First-principles data

## RbHgBiBr$_3$Cl$_3$ (P1, no. 1)
SOGGA results
theoretical minimum direct band gap: 2.712 eV